Within HSE06 (relaxed in HSE06), V_O in amorphous In-Ga-Zn-O (In:Ga:Zn = 1:4:1 at. ratio) (number of atoms: 174, sample index: 4) (remark: a learned potential made the glass; not checked against measurements; the RPA puts such levels lower in energy) is found to have a transition level below conduction band (+2/0, between each charge's most stable site) of 0.28 eV.

CHCHCCHO* → CHCHCCO* + H* on Ru(10-15) was studied in harmonic transition-state theory on RPBE//rev-vdW-DF2, where its log10 of the forward rate constant in s⁻¹ (200 °C) equals 5.4, its log10 of the forward rate constant in s⁻¹ (300 °C) equals 6.8, its log10 of the forward rate constant in s⁻¹ (400 °C) equals 7.8 and its log10 of the backward rate constant in s⁻¹ (300 °C, per site at unit coverages) equals 4.5.

A surface Ti atom (bonded to 5 N, and to C of the adsorbate; 0.1 Å below the adsorbate-free surface's top heavy atom) beside reacted SiMe3Cl (split into C3H9Si (on N and Ti) and Cl (on Ti)) on bare TiN(100) surface (coverage 0.86 × 10¹⁴ cm⁻²) was studied in PBEsol ΔSCF on r2SCAN+rVV10 geometries (remark: its lab check passed, but had no case like this; other products may be lower), where its core-level Ti 2p3/2 binding-energy shift (relative to the substrate's own line) equals -0.03 eV.

Within PBE0-D3(BJ)//ωB97X-D3(BJ), gaseous Mo(MeCp)⁻ (septet, anion of: (methylcyclopentadienyl)molybdenum) is found to have an electronic energy of the triplet relative to the septet of 0.66 eV.

V_Ru-V_Si divacancy in Ru$_2$Si (Pnma) was studied in DFT-r2SCAN (remark: this method missed its lab check on diffusion in compounds; its lowest form is 2 × Ru vacancy plus Ru on Si's site; uses lower magnetic states in which it wasn't relaxed), where its effective formation energy (stoichiometric crystal at 300 °C) equals 3.43 eV.

Si at an interstitial site (Si$_{i}$) in zinc-blende boron arsenide was studied in DFT-HSE06, where its distance from the Si atom to its nearest neighbour, B (charge +2) equals 2.07 Å, its distance from the Si atom to its nearest neighbour, B (charge 0) equals 1.89 Å and its distance from the Si atom to its nearest neighbour, B (charge -1) equals 1.95 Å.

substitutional Al on the Hf site with a paired O vacancy at the 180° domain boundary on the (010) plane in polar Pca2₁ Hf$_{0.5}$Zr$_{0.5}$O$_2$ (with the tetragonal pattern reversed and the polar layers in register, which is locally Pbca, cations ordered in planes that alternate along c, charge +1, defect at (0, 0, 0) and (-0.25, -0.25, 0.25) of the non-polar parent's cell, 3-fold O site, one defect per 53 Å² of wall) was studied in PBEsol on r2SCAN+rVV10 geometries (remark: not checked against measurements; uncorrected for its images' field, which can attract the wall), where its binding energy to the wall (positive if they attract) equals 0.036 eV and its size of its energy difference between the two domains equals 0.001 eV.

Within rev-vdW-DF2, rhombohedral B$_{13}$C$_2$ is found to have a highest phonon frequency, without LO-TO splitting of 1536 cm-1, a zero-point energy of 0.127 eV/atom and a vibrational entropy at 298 K per mole of formula units of 93.3 J/(mol K).

A native Al interstitial (Al$_{i}$) in ScAl (Pm-3m) was studied in RPBE (remark: not checked against measurements), where its effective formation energy (stoichiometric crystal at 300 °C) equals 2.93 eV.

MoOF⁻ formation by electron attachment to gas-phase MoOF$_2$ with loss of a neutral fluorine atom was studied in r2SCAN-D4//ωB97X-D3(BJ) (remark: not checked against measurements), where its thermochemical threshold energy at 0 K equals 4.52 eV.

A C atom (in a molecule with no bond to the surface; bonded to 3 H and Si; one of 3 alike) of intact adsorbed SiMe3Cl on OH-terminated amorphous SiO$_2$ (4.1 OH nm⁻²) (coverage 0.69 × 10¹⁴ cm⁻²) was studied in PBEsol ΔSCF on r2SCAN+rVV10 geometries (remark: its lab check passed, but had no case like this; one small patch, and a learned potential made the glass; the surface is metastable, as it has a lower form), where its core-level C 1s binding energy (from the vacuum level of the adsorbate-free surface, calibrated to one measured line) equals 289.48 eV.

the gas-phase complex formed between Al(CH3)2Cl and (CH3)2NNH2 before protolysis releases HCl and leaves Al(CH3N(CH3)NH)(CH3)2 (singlet) was studied in r2SCAN-D4//ωB97X-D3(BJ) (remark: not checked against measurements), where its enthalpy at 298 K relative to the separated reactants equals -131.8 kJ/mol.

wurtzite AlN alloyed with Lu at 8.33% of the cation sites ((0001)-oriented film at +2% epitaxial strain, biaxial, one Al$_{44}$Lu$_4$N$_{48}$ special quasirandom structure, uniform switching through the hexagonal layered (h-BN-type) phase) was studied in r2SCAN+rVV10, where its mean travel of the anions relative to the cations equals 1.076 Å and its effective charge of an anion over its travel equals -3.03 e.

Within r2SCAN on HSE06 geometries, an In vacancy defect (Vac$_{In}$) in IGZO (InGaZnO$_4$) (P2/m) (Ga and Zn ordered in rows, charge -1, spin 1, on the In site with 6 O at a mean 2.19 Å, about C2h symmetry, nucleus: Zn with 5 O at 1.96 to 2.21 Å, 2.02 Å from the atom with the most spin, mean of 2 alike) (remark: this charge is never the stable one; the isotropic part lacks core polarization) is found to have an isotropic ⁶⁷Zn hyperfine coupling a of -12.8 MHz and an axial ⁶⁷Zn hyperfine coupling b (A∥ = a + 2b) of 1.94 MHz.

Within PBEsol on rescaled r2SCAN geometries, H trapped at a vacancy of Ti in Ti2AlC (P63/mmc) (H next to 3 Ti, one Al atom moved from its own site to a site of Ti) (remark: not checked against measurements; the lone vacancy reconstructs, with one Al atom moved from its own site to a site of Ti) is found to have a binding energy of interstitial H to the vacancy (positive if they attract, without zero-point energy) of 0.67 eV and a binding energy of interstitial H to the vacancy (positive if they attract, with zero-point energy from r2SCAN) of 0.71 eV.

gaseous SiCl2(CO) (name: carbonyldichlorosilicon) was studied in PBE0-D3(BJ)//ωB97X-D3(BJ) (remark: not checked against measurements), where its vertical ionization energy equals 9.45 eV, its adiabatic ionization energy equals 8.47 eV, its vertical electron affinity equals 0.59 eV, its adiabatic electron affinity equals 1.64 eV and its anion vertical detachment energy equals 2.06 eV.

R-stacked bilayer WS$_2$ sliding from the AbA BcB to the AbA CaC configuration (8 GPa out-of-plane compression, bottom-to-top site notation, anions capitalized) was studied in DFT (LDA) (remark: not checked against measurements), where its lattice constant (fixed at the lone layer's) equals 3.131 Å, its change in the electrostatic potential step (vacuum above minus below) equals 345.7 mV, its switchable 2D polarization (half the magnitude of the change in the vertical dipole per area) equals 1.531 pC/m, its sliding barrier equals 66.80 meV per unit cell, its sliding barrier per area equals 7.868 meV/Å² and its peak interlayer shear stress equals 2180 MPa.

Within HSE06-D3(BJ)//r2SCAN+rVV10, the reaction Al* + 3 F* + HCOOH(g) → Al vacancy + AlF2(HCOO)(g) + HF(g) at a top Al atom (originally bonded to 3 F and 3 O) on α-Al$_2$O$_3$(0001) slab with a fluorinated surface holding 10.2 F per nm² (after surface restructuring, in a cell of 1.37 nm²) (remark: r2SCAN+rVV10 missed its lab check on which materials etch; the starting site has a lower form; the surface has many rebuilt forms, and lower ones may exist) is found to have an overall reaction energy per atom removed of 4.19 eV.

Within HSE06 (partly with r2SCAN force constants) + T-matrix and Boltzmann transport, Sc on Si's site in beta-Si3N4 (P63/m) (charge -1, no free-carrier scattering, 1e20 defects/cm³, 300 K, relaxation-time approximation) (remark: the same calculation in r2SCAN missed its lab check on dopants that give free carriers; the defect's scattering is probably a little low; this method makes the pure crystal's conductivity far too high) is found to have a phonon frequency (below which 50% of the heat is carried) of 2.7 THz and a phonon mean free path (below which 50% of the heat is carried) of 350 nm.

One NH3 molecule in BPSG (Si$_{28}$B$_6$P$_4$O$_{75}$ model, Si:B:P = 14:3:2) was studied in transition-state theory on r2SCAN on r2SCAN+rVV10 geometries (remark: not checked against measurements; the glass is a bond-switching model; may hold only below about 10^-1 Pa; uncertain by an order of magnitude or more; a real film may be far more permeable; in some cells a lower path may be missing, or the barrier is only a lower bound for its path), where its log10 of the permeability in mol/(m s Pa) (dilute gas, 25 °C, median over 5 cells) equals -27.2.

Within r2SCAN+rVV10, a free-standing (001) film of 6 cation layers cut from polar orthorhombic (Pca21) HfO2 (polar axis c, 1×2 cell, with 2 × (OH⁻ added on the positive face and H⁺ added on the negative face), doped with 1 Al for Hf and 1 F for O per 52 Å² cell, dopants in the outermost cation layer at the polarization's positive face) (remark: not checked against measurements) is found to have a mean effective coordination number of Al of 4.9, a mean bond length of Al of 1.847 Å, a mean Bader charge of Al of 2.50 e, a mean number of cations bound to F of 2, a mean bond length of F of 2.000 Å and a mean Bader charge of F of -0.84 e.

Within ωB97M-V/SMD//B3LYP-D4, the first transition state for cleavage of the Si-N bond in the silicon nitride cluster model Si(NHSiH$_3$)(NH$_2$)$_2$-NH$_2$ by aqueous OH⁻ (3 further explicit waters, etchant at 1 mol/L, associative path; at this point: Si-O forms) is found to have a Si-N Wiberg bond order (bond to the leaving group) of 0.81, an intrinsic atomic orbital charge on the central Si of 1.71 e, an intrinsic atomic orbital charge on the leaving N of -1.04 e and a Si-O Wiberg bond order (forming bond) of 0.18.

An unsupported (100) film with a thickness of 2.99 nm, made of niobium metal (Nb) (Im-3m) (d = 18 ML, current parallel to [011], T = 300 K) was studied in DFT-r2SCAN (remark: not checked against measurements), where its ballistic conductance per width (Fermi level shifted by -0.2 eV) equals 58.9 G₀/nm, its ballistic conductance per width (Fermi level shifted by -0.1 eV) equals 54.3 G₀/nm, its ballistic conductance per width (Fermi level shifted by +0.1 eV) equals 47.7 G₀/nm and its ballistic conductance per width (Fermi level shifted by +0.2 eV) equals 40.0 G₀/nm.

Within RPBE on rescaled r2SCAN geometries, a free-standing 1.85 nm thick (010) film of TiSi2 (Fddd) (with a the shortest axis and c the longest, 27 atomic layers, both faces Si-terminated and cut 0.72 Å above the next Ti layer, 300 K, current along [100]) (remark: not checked against measurements) is found to have a ballistic conductance per width (Fermi level shifted by -0.2 eV) of 14.9 G₀/nm, a ballistic conductance per width (Fermi level shifted by -0.1 eV) of 14.1 G₀/nm, a ballistic conductance per width (Fermi level shifted by +0.1 eV) of 11.6 G₀/nm and a ballistic conductance per width (Fermi level shifted by +0.2 eV) of 10.7 G₀/nm.

Within transition-state theory on ωB97M-V, the gas-phase reaction Hf(OEt)4 → HfH(OEt)3 + MeCHO (remark: not checked against measurements; the saddle lies below the separated products) is found to have a log10 of the high-pressure rate constant in s⁻¹ (200 °C) of -10.1, a log10 of the high-pressure rate constant in s⁻¹ (300 °C) of -6.1 and a log10 of the high-pressure rate constant in s⁻¹ (400 °C) of -3.3.

Within r2SCAN on HSE06 geometries, a F–vacancy defect pair (F$_{i}$–Vac$_{Ga}$) in gallium(III) nitride (GaN) (charge -1, spin 1/2, about C1 symmetry, nucleus: N with 4 Ga at 1.94 to 1.96 Å, 2.93 Å from the atom with the most spin) is found to have a quadrupole coupling eQVzz/h of ¹⁴N of -0.13 MHz and a net spin on the atom (in its Voronoi cell) of 0.035 electrons.

Within scalar-relativistic LDA, the Mg–Y pair (neutral atoms, isolated) (lowest electronic state obtained, classical binary collision, repulsive part of the potential only, energy in the centre-of-mass frame) (remark: not checked against measurements) is found to have a momentum-transfer cross section (at 100 eV) of 3.73 Å², a momentum-transfer cross section (at 300 eV) of 2.02 Å², a momentum-transfer cross section (at 1000 eV) of 0.984 Å² and a momentum-transfer cross section (at 3000 eV) of 0.454 Å².

Within DFT-PBEsol, the planar-constrained layered hexagonal phase of AlN with indium occupying entire c-axis columns at a cation fraction of 16.7% (σ = 0, Al$_{40}$In$_8$N$_{48}$ supercell) (remark: not checked against measurements) is found to have an energy relative to the wurtzite phase of 294.6 meV per formula unit.

the formation of the AsO⁺/Br⁻ ion pair in electron collisions with free AsOBr molecules was studied in CCSD(T)//ωB97X-D3(BJ) (remark: not checked against measurements), where its thermochemical threshold energy at 0 K equals 7.79 eV.

Within DFT-HSE06, an O vacancy near the interface of SiO2 on Si0.75Ge0.25(001) strained to Si (0.1 Å into the amorphous SiO2 from interface 1, total charge 0, reaction: Si-Si + HF → Si-F + H-Si) (remark: one path at one site in one model; not checked against measurements) is found to have a forward barrier of 1.74 eV, a reverse barrier of 3.00 eV and a reaction energy (final less initial state) of -1.27 eV.

LiNbO3 (R3c) (LiNbO3-type structure, in compression along [10-10], other stresses relaxed) was studied in DFT-r2SCAN (remark: past the first instability in r2SCAN), where its stiffness of the softest long-wavelength acoustic wave (at 18% compressive strain) equals -13.9 GPa and its stiffness of the softest long-wavelength acoustic wave (at 20% compressive strain) equals -40.5 GPa.

Within DFT-r2SCAN, an O atom (bonded to 2 In and 2 Zn; 3.13 Å from the defect) at an O vacancy (charge 0; the missing O was bonded to 3 In and 1 Zn; nearest metals In at 1.7 Å, In at 2.1 Å, Zn at 2.3 Å, In at 2.4 Å and Zn at 3.3 Å) in amorphous In-Ga-Zn oxide (In:Ga:Zn = 4:1:1) (remark: such values missed their lab check; a learned potential made the glass; it may ionize in a larger cell; the sign means little, as η is near 1) is found to have a quadrupole coupling C_Q of ¹⁷O of 2.62 MHz and a field-gradient asymmetry η of 0.95.